Simulation summary

In2Al2PAs3 (P-4m2) by HSE06 -> calculated band gap E_g 1.7 eV
Cd3ZnSTe3 (Amm2), neutral Zn vacancy, 32-atom cell, from the pure elements by r2SCAN -> ΔE_f 2.0 eV
MnPt3O6 (Cmmm), neutral O vacancy (V_{O}) (4-fold site), 30-site supercell by r2SCAN+rVV10 (remark: not the ground state) -> calculated E_gap (HOMO-LUMO) 0.000 eV
K2B4BiPO12 (P-1) by PBEsol -> heat of formation -2.1 eV/atom
MnCo3 (P-6m2) by HSE06 -> calculated band gap E_g 0.0 eV
FeCo2S4 (I4_1/amd), neutral Co vacancy (V_{Co}), 28-site supercell by AM05 -> density of electronic states g(E) within roughly 0.4 eV on either side of the Fermi level 0.694 states/eV per atom
Pb7S6Te (R-3m) by LDA -> heat of formation -0.6 eV/atom
Li2BaCaP2 (P-3m1) by PBEsol -> lowest q = 0 optical phonon frequency ν_opt (minus sign if imaginary) 81.40 1/cm